First-principles data

HSE06-D3(BJ)//r2SCAN+rVV10 predicts that the reaction O-H* + O-PO(OMe)2* → (O)2PO(OMe)* + MeOH (later ligand exchange; following O-H* + PO(OMe)3 → O-PO(OMe)2* + MeOH; the grafted P is bonded to one O of the surface) on a-SiO2 surface with an areal OH density of 4.1 × 10¹⁴ cm⁻² (1.45 nm² cell) (remark: r2SCAN+rVV10 missed its lab check on barriers; one patch of a glass that a learned potential made) has an activation energy of 2.43 eV and a reverse activation energy relative to the adsorbed products of 1.94 eV. rev-vdW-DF2//r2SCAN+rVV10 gives the etch step (*Ge)2(*GeH)Ge(OH) + HBr(g) → (*Ge)2GeBr(OH) + *GeH2 (HBr breaking the Ge-Ge dimer bond) on (OH + H)/Ge(100)-(2×1) (one pair on each dimer, every OH on the same side of the row) (at the Ge that starts bonded to O at 1.80, Ge at 2.44, Ge at 2.45 and Ge at 2.51 Å, whose 2.51 Å bond breaks, 1.28 nm² cell) (remark: r2SCAN+rVV10 missed its lab check on barriers; a higher saddle may lie on the way; a proton is already shared or passed in the adsorbed state) an activation energy from the adsorbed state of 1.53 eV. r2SCAN+rVV10 gives the etch step H(g) → H (on the site's neighbour Si), with the surface's Si-Si parted (the first reaction of H• near the Si-Si chain bond of (*Si)(*SiH)2SiH) on Si(110):H (1 H per top Si) (1.25 nm² cell) (remark: this method missed its lab check on barriers; another bond may react more easily; no saddle was found; semilocal DFT tends to lower or remove radicals' barriers) a forward barrier from the starting geometry of the path of 0.00 eV. HSE06-D3(BJ)//r2SCAN+rVV10 predicts that the ligand transfer Cl* + Al(CH3)3 → CH3* + AlCl(CH3)2, which hands CH3 to a top Ga atom (originally bonded to 3 N and 2 Cl) on GaN(0001) with Cl at three quarters of a monolayer relative to the top Ga layer (1.05 nm² cell) (remark: r2SCAN+rVV10 missed its lab check on barriers; the polar slab has an unscreened field; the saddle may be that of another motion) has a barrier height measured from the initial state of the reaction path of 0.69 eV, a relative energy of the transition state, with the separated reactants as zero of 0.16 eV, a reverse activation energy from the adsorbed products of 1.33 eV and an overall activation energy with desorption included, taken as the largest climb from any state to a later one of 0.69 eV. rev-vdW-DF2//r2SCAN+rVV10 predicts that the reaction H(g) + CH3* → CH4(g) (abstraction by a radical) at a surface Si atom on otherwise hydrogen-covered 4H-SiC(11-20) (a neighbouring C bears H, 1.07 nm² cell) (remark: r2SCAN+rVV10 missed its lab check on barriers) has an activation energy from the adsorbed state of 0.65 eV, a ΔE‡ measured from the infinitely separated reactants of 0.62 eV, a reverse activation energy from the adsorbed products of 1.92 eV and an overall reaction barrier, maximum energy rise from any state to a subsequent state, including product desorption of 0.65 eV. RPBE//r2SCAN+rVV10 gives the reaction Si-N-H* + AlMe3 → Si-N-AlMe2* + CH4 (next cycle's ligand exchange; following N-H* + SiCl4 → N-SiCl3* + HCl and then N-SiCl3* + NH3 → N-SiCl2(NH2)* + HCl and then N-SiCl2(NH2)* + NH3 → N-SiCl(NH2)2* + HCl and then N-SiCl(NH2)2* + NH3 → N-Si(NH2)3* + HCl; the grafted Si is bonded to one NH of the surface) on β-Si3N4(0001) (NH2: 6.0/nm², NH: 6.0/nm²) (1.50 nm² cell) (remark: r2SCAN+rVV10 missed its lab check on barriers) an activation energy from the adsorbed state of 1.12 eV, an energy of the activated complex with the isolated reactants taken as zero of 0.56 eV and a reverse activation energy relative to the adsorbed products of 1.55 eV. r2SCAN+rVV10 gives the reaction BCl2* → BCl* + Cl* (decomposition of an adsorbed fragment; the group's Cl moves to a surface Si atom that is two bonds from its site, and its B atom bonds to a surface Ge atom that is two bonds from its site) at the two atoms of one dimer (Si-BCl2 and Si-Cl) on otherwise clean Si0.5Ge0.5(001)-(2×1) strained to the Si lattice constant (−2.0%) (2.36 nm² cell) (remark: this method missed its lab check on barriers; a state with two lone dangling bonds may have a lower, spin-polarized form; may be too high, as neighbouring dimers tilt alike at a saddle; one random arrangement of the alloy; the saddle covers only part of the step) an activation energy of 0.76 eV.